Q: What does HSE06 on r2SCAN geometries give for an O atom (bonded to 3 In and 1 Zn; to 3 In without the defect; 3.54 Å from the defect) at interstitial H (charge -1; as a hydroxyl; nearest metals Ga at 2.4 Å, In at 2.6 Å, In at 2.7 Å, Ga at 2.7 Å and Ga at 2.9 Å) in amorphous InGaZnO4 of low density (5.53 g/cm³) (remark: such values missed their lab check; a learned potential made the glass; metals trap two of the electrons, and in HSE06 such forms are almost never as stable as charge +1)?
A: The ¹⁷O quadrupole coupling constant (C_Q) is 3.40 MHz.

Q: What does ωB97M(2)//PBE0-D3(BJ) give for the gas-phase reaction Si(CH3)3(N(C(CH3)(NCH3))(CH3)) → HMe-amd + Si(CH2)(CH3)2 (HMe-amd: N,N'-dimethylacetamidine) (remark: the same calculation in ωB97M-V missed its lab check on main-group barriers)?
A: The activation enthalpy ΔH‡ at 298 K, one step is 268.9 kJ/mol.